KCuHg(CN)3 (R-3m)
functional: r2SCAN+rVV10
cell volume per atom: 17.8 Å^3/atom

FrNiO (Cmcm)
functional: r2SCAN
calculated density: 6.28 g/cm³
formation energy with respect to competing phases: 41 meV atom⁻¹

monoclinic CaGa$_2$O$_4$
functional: r2SCAN
calculated VBM–CBM gap: 3.79 eV

monoclinic Li$_2$Co$_2$GeS$_5$ (#5)
functional: PBEsol
cell volume per atom: 18.2 Å^3/atom